{"formula": "gaseous MgC11H21NO3, the monomer of Mg2(dmamp)2(acac)2", "case": "from the crystal with space group P-1, 1 formula unit per primitive cell", "xc": "rev-vdW-DF2", "lowest harmonic wavenumber [cm-1]": 12}